Calculated properties

Q: What does LDA give for a neutral vacancy on the phosphorus sublattice (V(P)) (site 1 of 3) in ordered InP0.5Sb0.5 (Pm) (24 atoms per supercell, pure elements as reference) (remark: doubtful: it includes the strain energy of another functional's geometry)?
A: The energy of formation is 2.1 eV.

Q: What does r2SCAN+rVV10+SOC give for a neutral yttrium-on-platinum antisite defect (Y(Pt)) (site 4 of 4) in Ca-Y-Pt compound CaY3Pt8 (P3m1) (36 atoms per supercell, pure elements as reference) (remark: doubtful: it includes the strain energy of another functional's geometry)?
A: The energy of formation is 0.9 eV.

Task: estimate the r2SCAN result for neutral interstitial lithium (Li(i)) in Ba3TiFe2O9 (barium titanium iron oxide) (P-3m1) (30 atoms per supercell, pure elements as reference).
Answer: energy of formation -1.2 eV

Q: What does PBEsol give for a neutral vacancy on the selenium sublattice (V(Se)) in La4As3Se (P2/c) (32 atoms per supercell, pure elements as reference)?
A: The energy of formation is 4.8 eV.

Q: What does PBEsol give for a neutral tantalum-on-aluminum antisite defect (Ta(Al)) (next to 6 Al and 6 Ta) in TiTaAlC (titanium tantalum aluminum carbide) (P-6m2) (32 atoms per supercell, pure elements as reference)?
A: The energy of formation is 1.6 eV.

Task: estimate the HSE06 result for neutral interstitial oxygen (O(i)) in Cs2KCdF6 (cesium potassium cadmium fluoride) (C2/m) (30 atoms per supercell, pure elements as reference) (remark: doubtful: it includes the strain energy of another functional's geometry).
Answer: energy of formation 2.0 eV

Q: What does PBEsol give for a neutral vacancy on the silicon sublattice (V(Si)) in SiBi3O7 (P6_3) (44 atoms per supercell, pure elements as reference)?
A: The energy of formation is 10.2 eV.

Q: What does MACE-MPA-0 (machine-learned potential) give for a neutral vacancy on the cobalt sublattice (V(Co)) (site 2 of 5) in Nb-Co compound NbCo3 (P3m1) (Co-rich case, periodic cell with 36 atoms) (remark: not the ground state)?
A: The energy of formation is 2.0 eV.

Q: What does LDA give for a neutral vacancy on the arsenic sublattice (V(As)) (site 4 of 4) in As2OS2 (P1) (30 atoms per supercell, pure elements as reference) (remark: doubtful: it includes the strain energy of another functional's geometry)?
A: The energy of formation is 1.5 eV.

Q: What does HSE06 give for a neutral carbon self-interstitial (C(i)) in ordered Si1.5Ge0.5C (Pmn2_1) (24 atoms per supercell, pure elements as reference) (remark: doubtful: it includes the strain energy of another functional's geometry)?
A: The energy of formation is 1.8 eV.

Q: What does vdW-DF-C09 give for neutral interstitial oxygen (O(i)) in Ru-Rh compound RuRh4 (C2/m) (Rh-rich case, periodic cell with 30 atoms) (remark: doubtful: it includes the strain energy of another functional's geometry)?
A: The energy of formation is 0.9 eV.

Q: What does r2SCAN give for a neutral zinc-on-lanthanum antisite defect (Zn(La)) in Ca-La-Zn compound CaLa2Zn3 (P4/mmm) (24 atoms per supercell, pure elements as reference)?
A: The energy of formation is 0.9 eV.

Task: estimate the HSE06 result for a neutral vacancy on the zirconium sublattice (V(Zr)) (site 2 of 4) in Zr2B (zirconium boride) (R3m) (Zr-rich case, periodic cell with 24 atoms) (remark: doubtful: it includes the strain energy of another functional's geometry).
Answer: energy of formation 4.5 eV

Task: estimate the rVV10 result for a neutral vacancy on the astatine sublattice (V(At)) (1-fold site) in HfAt4 (P-1) (Hf-rich case, periodic cell with 30 atoms).
Answer: energy of formation 1.2 eV

Q: What does r2SCAN+D4 give for a neutral vacancy on the gallium sublattice (V(Ga)) in CsGaH4 (cesium gallium hydride) (Pnma) (48 atoms per supercell, pure elements as reference) (remark: doubtful: it includes the strain energy of another functional's geometry)?
A: The energy of formation is 2.2 eV.

Task: estimate the HSE06 result for a neutral vacancy on the mercury sublattice (V(Hg)) (site 7 of 7) in Hg7Se2Te5 (Cm) (42 atoms per supercell, pure elements as reference) (remark: doubtful: it includes the strain energy of another functional's geometry).
Answer: energy of formation 2.4 eV

Task: estimate the HSE06 result for a neutral yttrium-on-barium antisite defect (Y(Ba)) in Ba-Y-Ag-Bi compound Ba2YAg3Bi4 (P-4m2) (30 atoms per supercell, pure elements as reference) (remark: doubtful: it includes the strain energy of another functional's geometry).
Answer: energy of formation 1.7 eV

Task: estimate the r2SCAN+rVV10 result for a neutral vacancy on the copper sublattice (V(Cu)) in A-site-ordered perovskite YFe4Cu3O12 (40 atoms per supercell, pure elements as reference) (remark: doubtful).
Answer: energy of formation 2.6 eV

Q: What does PBEsol give for a neutral vacancy on the tantalum sublattice (v(Ta)) (site 2 of 3) in VTa3NbC5 (vanadium tantalum niobium carbide) (R3m) (40 atoms per supercell, pure elements as reference)?
A: The energy of formation is 4.8 eV.

Q: What does r2SCAN give for a neutral gallium-on-antimony antisite defect (Ga(Sb)) in In2GaPSb2 (I-4m2) (30 atoms per supercell, pure elements as reference)?
A: The energy of formation is 1.3 eV.

Task: estimate the AM05 result for a neutral vacancy on the tungsten sublattice (V(W)) (site 2 of 2) in TaW2CrN4 (tantalum tungsten chromium nitride) (P1) (32 atoms per supercell, pure elements as reference) (remark: doubtful: it includes the strain energy of another functional's geometry).
Answer: energy of formation -0.3 eV

Task: estimate the r2SCAN result for a neutral gallium self-interstitial (Ga(i)) in In5GaP2Sb4 (Pmm2) (24 atoms per supercell, pure elements as reference) (remark: doubtful).
Answer: energy of formation 1.6 eV

Q: What does r2SCAN+D3(BJ)-ATM give for a neutral vacancy on the chlorine sublattice (V(Cl)) (site 5 of 5) in La2Cl5At (Pm) (32 atoms per supercell, pure elements as reference) (remark: doubtful: it includes the strain energy of another functional's geometry)?
A: The energy of formation is 4.4 eV.

Task: estimate the PBEsol result for a neutral vacancy on the titanium sublattice (V(Ti)) in Ti-Ag-Al compound TiAgAl2 (I-4m2) (36 atoms per supercell, pure elements as reference).
Answer: energy of formation 1.5 eV